First-principles data

amorphous InGaZnO4 quenched at 3 K/ps, Ga atom (bonded to 5 O; 3.11 Å from the defect) at an O vacancy (charge +2; the missing O was bonded to 3 In and 1 Zn; nearest metals In at 2.2 Å, In at 2.3 Å, In at 2.6 Å, Zn at 2.7 Å and Ga at 3.1 Å); r2SCAN meta-GGA (remark: not checked against measurements; a learned potential made the glass; without the cell's charged background, about 0.2 eV higher per unit of positive charge; with the core hole its sign may differ); Ga 1s binding energy shift in the initial-state approximation, relative to the Ga mean in the pristine film 0.19 eV; initial-state ΔBE(Ga 1s) vs. the same atom without the defect 0.18 eV